Task: estimate the r2SCAN result for Al3GePu2 (space group R-3m).
Answer: number of electrons in occupied 6d states per Pu atom 2.5, EF-referenced center of mass of the occupied Pu 6d partial DOS -2.88 eV, number of electrons in occupied 5f states per Pu atom 5.5, EF-referenced center of mass of the occupied Pu 5f partial DOS -1.06 eV, number of electrons in occupied 3p states per Al atom 1.9 and EF-referenced center of mass of the occupied Al 3p partial DOS -3.45 eV

Task: estimate the r2SCAN+rVV10 result for AsIn2 (space group P-3m1).
Answer: volume-normalised absorption cross-section of a small spherical particle in water over 400–700 nm 8.7 μm²/μm³ and volume-normalised absorption cross-section of a small spherical particle in water over 700–1350 nm 3.9 μm²/μm³

Task: estimate the r2SCAN result for AuGe4K3 (space group Pmmn).
Answer: E_f -0.32 eV/atom

Q: What does r2SCAN give for CGe2Nb2Y2 (space group I4/mmm)?
A: The intensity reflection coefficient at 450 nm is 42 %, the intensity reflection coefficient at 550 nm is 46 %, the intensity reflection coefficient at 633 nm is 49 % and the intensity reflection coefficient at 650 nm is 50 %.

Task: estimate the r2SCAN result for CuAgIn2 (space group Imm2).
Answer: unscreened Drude plasma energy 7.34 eV, minimum unscreened plasma energy over polarizations 7.15 eV, lowest plasmon frequency 10.82 eV, plasmonic quality factor −ε1/ε2 at 633 nm 0.71, solar energy absorption of an opaque layer 24 % and T_lum (film thickness 10 nm) 18 %

Q: What does r2SCAN give for AuPu2Tc (space group P4/mmm)?
A: The E_f is -0.30 eV/atom.

Q: What does r2SCAN give for In3RuSn2Y3 (space group P-62m)?
A: The K0 is 75 GPa.

Q: What does r2SCAN+U give for PbRhPuO6 (space group P-31c)?
A: The modulus of the oxygen nuclear quadrupole coupling e²Qq/h is 4.44 MHz and the highest pure quadrupole resonance frequency of oxygen is 1.25 MHz.